Crystal & Space group & Functional & Remark & net magnetic moment μ [μB/atom] \\
\hline
Fe5Pt3 & Cmmm, #65 & DFT (r2SCAN) & - & 2.06 \\
Cu2MgSiTe3S & Cm, #8 & r2SCAN+rVV10 & - & 0.00 \\
Li2BaSiS4 & I-42m & DFT (r2SCAN) & - & 0.00 \\
Tl3PmSe3 & P21/m, #11 & r2SCAN+rVV10 & 4f moments left out & 0.00 \\
LiCo5S8 & F-43m, #216 & DFT (r2SCAN) & - & 0.14 \\
LaAsS3 & Pna21 & DFT (r2SCAN) & - & 0.00 \\
K2Se2 & P-62m, #189 & DFT (r2SCAN) & - & 0.00 \\
PdHg4 & Im-3m & DFT (r2SCAN) & - & 0.00 \\
Ti3C2N & Immm & DFT (r2SCAN) & - & 0.00 \\
ordered AlSb0.5P0.5 & P-4m2, #115 & DFT (r2SCAN) & - & 0.00 \\
Mg2BiN & R-3m, #166 & r2SCAN+rVV10 & - & 0.00 \\
LaBi2O4Cl & P4/mmm, #123 & DFT (r2SCAN) & - & 0.00 \\